Calculated properties

With r2SCAN+rVV10, we obtain for C14H14N4O4Zn (Cc) a N–H nearest-neighbor distance of 1.03 Å, a C–H nearest-neighbor distance of 1.08 Å, a C–O nearest-neighbor distance of 1.23 Å, a C–N nearest-neighbor distance of 1.34 Å and a Zn–O nearest-neighbor distance of 1.96 Å.
With r2SCAN meta-GGA, we obtain for LaPd4CuGa2 (R-3m) a Pd–Cu nearest-neighbor distance of 2.52 Å, a Pd–Ga nearest-neighbor distance of 2.57 Å and a La–Pd nearest-neighbor distance of 3.10 Å.
With r2SCAN meta-GGA, we obtain for Y6As2P3Te (C2/m) an Y–P nearest-neighbor distance of 2.77 Å, an Y–As nearest-neighbor distance of 2.91 Å and an Y–Te nearest-neighbor distance of 3.04 Å.
With r2SCAN meta-GGA, we obtain for manganese rhodium copper boride (Mn2Rh5CuB2) (P4/mbm) a Rh–B nearest-neighbor distance of 2.11 Å, a Mn–B nearest-neighbor distance of 2.54 Å and a Rh–Cu nearest-neighbor distance of 2.54 Å.
Calculations on RbTl$_2$NpBr$_6$ (#14) with r2SCAN+U yield a Np–Br nearest-neighbor distance of 2.90 Å, a Tl–Br nearest-neighbor distance of 3.28 Å and a Rb–Br nearest-neighbor distance of 3.34 Å.
With r2SCAN+rVV10, we obtain for cesium sodium scandium chloride (Cs3NaSc2Cl9) (P-3m1) a Sc–Cl nearest-neighbor distance of 2.49 Å, a Na–Cl nearest-neighbor distance of 2.71 Å and a Cs–Cl nearest-neighbor distance of 3.61 Å.
With r2SCAN meta-GGA, we obtain for ScCoSb (#216) a Co–Sb nearest-neighbor distance of 2.64 Å and a Sc–Co nearest-neighbor distance of 2.64 Å.
With r2SCAN meta-GGA, we obtain for LaPd6In6 (Immm) a Pd–In nearest-neighbor distance of 2.77 Å, a Pd–Pd nearest-neighbor distance of 2.81 Å, an In–In nearest-neighbor distance of 2.92 Å and a La–In nearest-neighbor distance of 3.13 Å.
With r2SCAN meta-GGA, we obtain for V$_2$CrRu (#123) a V–Cr nearest-neighbor distance of 2.53 Å and a V–Ru nearest-neighbor distance of 2.59 Å.
With r2SCAN meta-GGA, we obtain for FeZn2Al (I4/mmm) a Fe–Al nearest-neighbor distance of 2.57 Å and a Zn–Zn nearest-neighbor distance of 2.57 Å.
Calculations on K$_2$CuNiO$_4$ (#43) with r2SCAN+U yield a Ni–O nearest-neighbor distance of 1.78 Å, a Cu–O nearest-neighbor distance of 1.81 Å and a K–O nearest-neighbor distance of 2.53 Å.
With r2SCAN+rVV10, we obtain for CsCaBiCl6 (P312) a Bi–Cl nearest-neighbor distance of 2.72 Å, a Ca–Cl nearest-neighbor distance of 2.73 Å and a Cs–Cl nearest-neighbor distance of 3.43 Å.